Computed values

| crystal | symmetry | case | theory | remark | result |
|---|---|---|---|---|---|
| sinoite (Si₂N₂O) | - | Al_Si–Al_Si, ground-state configuration in each charge state | HSE | not checked against measurements | V_rel (q = 0) 13.1 Å3 |
| wurtzite GaN | P63mc | As on N's site next to a vacancy of N, net spin 1 μB at charge +2 and 0 μB at charge +1 | HISS | one charge is never the lowest (negative U); such values missed their lab check | lattice relaxation energy in charge state +2, starting from the relaxed structure of charge state +1 0.75 eV; Huang–Rhys factor S for relaxation in charge state +2 from the geometry of charge state +1 29; effective vibrational quantum ħΩ at charge +2 along the generalized coordinate Q between charge states +2 and +1 22 meV; lattice relaxation energy in charge state +1, starting from the relaxed structure of charge state +2 0.91 eV; Huang–Rhys factor S for relaxation in charge state +1 from the geometry of charge state +2 31; effective vibrational quantum ħΩ at charge +1 along the generalized coordinate Q between charge states +2 and +1 26 meV |
| α-cristobalite SiO2(101) with 4.9 single silanols per nm² | - | etch step (*CH2)2(*O)SiF + HF(g) + H2O(g) → (*CH2)2SiF2 + *OH + H2O(g) (HF breaking the Si-O back bond, with H2O as the proton's relay; CH2 in place of two of the site's O neighbours), 1.63 nm² cell | r2SCAN+rVV10 | - | ΔZPE for co-adsorption of both molecules prior to reaction 0.19 eV; zero-point energy correction to the reaction energy from separated reactants to separated products 0.09 eV |
| HfO₂:Sc (Pca2₁, 6.25% cation-site substitution, 1.56% of O sites vacant for charge balance) | - | ε_xx = ε_yy = +1% referred to the polar phase's (001) plane, this phase's own lowest-energy orientation, one SQS realization, Hf₃₀Sc₂O₆₃ | r²SCAN | not checked against measurements | min(a_pc, b_pc, c_pc) 5.009 Å; intermediate pseudocubic lattice constant 5.080 Å; maximum pseudocubic lattice parameter 5.292 Å |
| aminated monoclinic HfO2(001), with 3.8 bridging NH2 and 3.8 bridging OH per nm² | - | surface Hf atom (bonded to 5 O and N, and to C of the adsorbate; 1.3 Å below the adsorbate-free surface's top heavy atom) beside intact adsorbed CO, coverage 0.95 per nm² | r2SCAN ΔSCF on r2SCAN+rVV10 geometries | its lab check passed, but had no case like this; the surface is metastable, as it has a lower form; less sure for a transition metal in a compound | XPS chemical shift of Hf 4f7/2 from the substrate component -0.17 eV; initial-state term of ΔE_B(Hf 4f7/2) relative to the substrate line -0.33 eV; final-state component of the Hf 4f7/2 CLS (referenced to the substrate line) 0.16 eV |
| O₂ on Cp-precovered Ir(111) (1.9 Cp/nm²) | - | A = 1.61 nm² | RPBE//rev-vdW-DF2 | the same calculation in rev-vdW-DF2 missed its lab check on clean surfaces; an adsorbed state may be short-lived; the layer has a lower arrangement that the search missed; the clean surface's cell may differ in width | ΔE_ads relative to the clean surface (positive = weaker adsorption) -0.05 eV |
| ZB GaAs | - | Si_As–Te_As, charge 0, atom: Ga with 1 Si at 2.36 Å, 2 As at 2.44 Å and 1 Te at 2.71 Å, 2.4 Å from the defect | HSE06 ΔSCF on r2SCAN geometries | such values missed their lab check, which had only other elements; one k-point can split like atoms by about 0.3 eV | Ga 2p core-level binding energy shift from the defect-free crystal -0.14 eV |
| hydroxylated monoclinic-phase ZrO₂(1̄11) at 4.5 bridging OH per nm² | - | reaction O-H* + Si2Cl6 → O-Si(SiCl3)Cl2* + HCl (first ligand exchange; SiCl3 = trichlorosilyl), simulation cell of area 1.33 nm² | r2SCAN+rVV10 | - | μ_after − μ_before for the surface in this step (per cell, outward component, without any gaseous product) -0.60 e Å |
| bare Co(0001) slab | - | C atom (in CH3Al; bonded to 3 H and Al) of reacted AlMeCl2 (split into CH3Al (on Co) and 2 × Cl (on Co)), surface coverage 1.19 nm⁻² | r2SCAN on r2SCAN+rVV10 geometries | other products may be lower; the hole is probably overscreened in this small cell | Bader charge of C with the core hole (hole charge included) -1.36 e; extra electrons in the adsorbate's Bader volumes with the core hole relative to the ground state (overestimate of charge transfer) 0.88 |
| the reaction Al(CH3CH(CH2)CH3)3* + Ni(tmeda)Cl2* → Al(CH3CH(CH2)CH3)3Cl* + Ni(tmeda)Cl* on Al-terminated NiAl(100) | - | tmeda: tetramethylethylenediamine | optB88-vdW//rev-vdW-DF2 | the same calculation in rev-vdW-DF2 missed its lab check; only an estimate, as no saddle converged | transition-state energy relative to the separately adsorbed reactants 1.29 eV |
| amorphous oxide with a metal composition of In:Ga:Zn = 5:1:6 | - | In atom (bonded to 5 O; 3.56 Å from the defect) at an O vacancy with one H 2.0 Å away (charge -1; as H on metal; the missing O was bonded to 1 In, 1 Ga and 1 Zn; the metals nearest to the vacant site are Zn at 1.6 Å, Ga at 1.7 Å, In at 2.3 Å, Zn at 3.4 Å and In at 3.4 Å) | r²SCAN | not checked against measurements; a learned potential made the glass; it may ionize in a larger cell; metals trap two of the electrons, and in HSE06 such forms are almost never as stable as charge +1; without the cell's charged background, about 0.2 eV higher per unit of positive charge; with the core hole its sign may differ | initial-state indium 1s core-electron binding energy minus its mean value in the film without defects 0.26 eV; initial-state indium 1s core-electron binding energy minus that of the same atom without the defect -0.09 eV |
| β-Si3N4(0001) with 6.0 Si-H and 6.0 NH per nm² | - | etch step (*N)2(*NH)SiH + HF(g) + NH3(g) → (*N)2SiHF···*NH2 + NH3(g) (HF adding across the Si-N back bond (to *NH), with NH3 as the proton's relay), 1.50 nm² cell | rev-vdW-DF2//r2SCAN+rVV10 | r2SCAN+rVV10 missed its lab check on barriers | ΔE‡ relative to the adsorbed reactants 1.11 eV; transition state energy E_TS referenced to the free reactants -0.02 eV; E(TS) − E(adsorbed products) 0.13 eV; overall activation barrier including desorption (largest uphill energy difference from any state to a later one) 1.16 eV |
| surface reaction Ru(CH₂CHCHCH₂)(CO)₃(ads) → Ru(CO)₃(ads) + CH₂CHCHCH₂(ads) on NH-covered Ru(0001) (7.5 NH per nm²) | - | A = 1.59 nm² | RPBE//rev-vdW-DF2 | the layer has a lower arrangement that the search missed; no saddle, and the path may rise further | apparent barrier along the proposed path, referenced to the gas-phase reactant 0.63 eV |
| zirconium-doped α-Ga₂O₃ (R-3c), 3.12% Ga-site substitution, 1.3×10²¹ cm⁻³ | - | regularly spaced neutral dopants, constrained to the pristine r2SCAN cell | r²SCAN | the same calculation in HSE06 missed its lab check | spin-orbit-induced relative change in m*_opt of the undoped host at equivalent rigid-band electron doping 0.0 % |
| a free-standing (-111) film of 6 cation layers cut from monoclinic (P21/c) Hf0.5Zr0.5O2 | - | Hf and Zr in alternate planes, with 2 H2O taken up on each face, doped with 2 N for O and 1 O vacancy per 44 Å² cell, dopants in the middle layers | PBEsol on r2SCAN+rVV10 geometries | not checked against measurements | dopant solution energy referenced to NH₃ (taken up) and H₂O (released) 2.923 eV per N |
| cyclopentadienyl tris(dimethylamino)hafnium on the clean Al(111) surface | - | molecular adsorption, coverage 0.91 nm⁻² | vdW-DF2 | the same calculation in r2SCAN+rVV10 missed its lab check | E_ad (negative values indicate attraction to the surface) -0.58 eV |
| amorphous oxide with a metal composition of In:Ga:Zn = 1:2:1 | - | O atom (bonded to 2 In and 1 Zn; 1.73 Å from the defect) at interstitial H (charge +1; as a hydroxyl; nearest metals Zn at 2.2 Å, Zn at 2.6 Å, Ga at 2.7 Å, Ga at 2.8 Å and In at 2.9 Å) | LAK on r2SCAN geometries | such values missed their lab check; a learned potential made the glass | C_Q(¹⁷O) 4.43 MHz |
| adsorbate-free Ag(111) surface | - | ordered monolayer of the sulfonic acid C12H26O3S (R-SO3H → RSO3* + ½ H2, R = dodecyl) | r2SCAN+rVV10 on rev-vdW-DF2 geometries | not checked against measurements; a small difference, which magnifies errors | ΔE per added molecule (3.47 → 3.97 molecules/nm², ΔE < 0 favorable) -2.4 eV; ΔE per added molecule (3.97 → 4.63 molecules/nm², ΔE < 0 favorable) -2.4 eV |
| wurtzite AlN | - | C_N–Zn_Al, charge -1, spin 1/2, about C3v symmetry, nucleus: Al with 4 N at 1.85 to 1.90 Å, 3.74 Å from the atom with the most spin, mean of 6 alike | r2SCAN on HSE06 geometries | - | quadrupole coupling constant C_Q(²⁷Al) -3.81 MHz; Voronoi spin population of the atom -0.001 electrons |
| corundum (Al₂O₃) | - | Ge_Al–V_O, total spin moment of 1 μB in the 0 charge state and 0 μB in the -1 charge state | HISS | such values missed their lab check | lattice relaxation energy in charge state 0, starting from the relaxed structure of charge state -1 1.36 eV; Huang–Rhys factor S for relaxation in charge state 0 from the geometry of charge state -1 23; effective vibrational quantum ħΩ at charge 0 along the generalized coordinate Q between charge states 0 and -1 49 meV; lattice relaxation energy in charge state -1, starting from the relaxed structure of charge state 0 1.39 eV; Huang–Rhys factor S for relaxation in charge state -1 from the geometry of charge state 0 23; effective vibrational quantum ħΩ at charge -1 along the generalized coordinate Q between charge states 0 and -1 52 meV |
| one Hf atom on a free-standing h-BN sheet, one layer thick, with a 21.8° grain boundary built from 5-7 dislocation cores with N-N bonds | - | adatom arriving from the upper side, at its relaxed position | r2SCAN+rVV10 | this method missed its lab check | z − z_mid, with z_mid the mid-plane of the sheet 2.11 Å |
| freestanding (001)-oriented Hf₀.₅Zr₀.₅O₂ thin film 6 cation layers thick, cut from the ferroelectric orthorhombic Pca2_1 phase | - | c polar axis, Hf and Zr ordered in alternate planes, 1×2 lateral cell, 2 pairs of OH⁻ (positive face) and H⁺ (negative face), 1 Zn at Hf sites plus 1 O vacancy per 53 Å² cell, dopants in the surface cation layer of the negative face | r2SCAN+rVV10 | not checked against measurements; includes a lasting rearrangement of the host | avg. effective CN of Zn 3.9; average length of the bonds formed by zinc 1.979 Å; average Bader charge of Zn 1.31 e; minimum Zn–oxygen vacancy separation 2.43 Å; average bond vector change in regions remote from the dopants 0.01 Å |
| c-BP | - | point defect K_B, Δμ_i = 0 for all elements, relative to the elemental phases | rev-vdW-DF2 with HSE06 band edges | not converged with the cell's size; not checked against measurements | defect formation enthalpy with the Fermi energy at midgap 8.71 eV; most stable charge state with the Fermi level at midgap 0.00 e |
| a Ga dangling bond (backed by two As and one O) near the interface of Al2O3 on cation-terminated In0.5Ga0.5As(001) | - | 0.5 Å into the In0.5Ga0.5As from interface 2, the lower cation-terminated (001) face of In0.5Ga0.5As against Al2O3, total charge 0, reaction: among the atoms of Ga-H + H′2, a step that breaks In-H and H-H and forms Ga-H, In-O and H-H | r2SCAN + harmonic transition-state theory | one path at one site in one model; a more direct path may be much lower; only H's modes are counted; no tunnelling; not checked against measurements | KIE (k_H/k_D) of the reverse reaction at 125 °C 2.3; KIE (k_H/k_D) of the reverse reaction at 400 °C 2.0 |
| (01-12) surface of α (corundum, R-3c) Ga2O3 | - | no adsorbates, lowest of the terminations tested | r2SCAN+rVV10 | not checked against measurements | E_s 1.78 J m-2 |
| HfSiO₄ | I4₁/amd, no. 141 | La_Hf–V_O, charge -2, spin 1/2, about Cs symmetry, nucleus: Hf with 8 O at 2.09 to 2.35 Å, 3.54 Å from the atom with the most spin | DD-PBE0 on HSE06 geometries | - | Voronoi spin population of the atom 0.001 electrons |
| F-43m AlAs with [Si_Al] = 1.4×10²¹ cm⁻³ (6.25% of Al sites) | - | periodic neutral impurities, r2SCAN lattice of the undoped host, spin-orbit coupling neglected | r²SCAN | the same calculation in HSE06 missed its lab check | calculated change in E_g on adding as many electrons to the undoped host in jellium -0.020 eV; optical mass of the pristine host at the same free-electron density with compensating jellium 0.438 m_0; unscreened ħω_p (undoped host, same electron count, jellium background) 2.07 eV |
| clean (001) face of TiSi₂ in the C54 structure | - | surface Ti atom (bonded to 8 Si, and to C and Ru of the adsorbate; level with the adsorbate-free surface's top heavy atom; one of 2 alike) beside intact adsorbed RuCp2, surface coverage 0.64 nm⁻² | r2SCAN ΔSCF on r2SCAN+rVV10 geometries | its lab check passed, but had no case like this; the thin slab distorts; the surface is metastable, as it has a lower form; partly dissociated, with a bond stretched by over 18%; its calibration, in a metal, may not carry over; a bond of the surface opens | Ti 2p3/2 core-level binding energy (CLBE, Fermi-level reference, aligned to one measured peak) 453.99 eV |
| substitutional germanium (Ge_Zn) with additional hydrogen near the a-HfO₂/a-InGaZn₄O₇ heterointerface | - | 1.7 Å into the a-InGaZn₄O₇ from interface 1 | r²SCAN | one site in one model; not checked against measurements | energy of reaction for passivation, atoms referenced to H₂ molecules, Fermi energy at midgap of a-InGaZn₄O₇ (negative = exothermic) -1.43 eV |
| MoO₂Cl₂ on fluorinated hex-La₂O₃(0001), 15.0 F per nm² | - | molecular adsorption, coverage 0.83 nm⁻² | r2SCAN+rVV10 | one of several forms of this termination; the surface is metastable, as it has a lower form | deformation energy of the substrate 0.16 eV; ΔE_def of the adsorbate 0.27 eV; interaction energy of the strained adsorbate and surface in the distortion/interaction analysis -1.53 eV; E_c^nl contribution to E_ads -0.40 eV; ΔZPVE upon adsorption 0.03 eV; maximum adsorbate vibrational wavenumber (harmonic approximation) 1035 cm^-1 |
| the reaction MoO2I2* + H* → MoO2I* + HI* on Mo(321) precovered with 10.8 H per nm² | - | 1.11 nm² cell | RPBE//rev-vdW-DF2 | the layer rearranges into a higher form than its reference, and a lower one may exist; the path's real top is probably higher; only an estimate, as no saddle converged; the clean surface's value is doubtful | change in apparent activation energy relative to the clean surface, both measured from the gas phase 2.64 eV |
| product complex for the gas-phase ligand-exchange reaction RhCl₃ + BBr₃ → RhBrCl₂ + BBr₂Cl | - | S = 0 | ωB97M-V//ωB97X-D3(BJ) | not checked against measurements; a ground state's spin is unsure | 298 K enthalpy referenced to the isolated reactants -120.6 kJ/mol |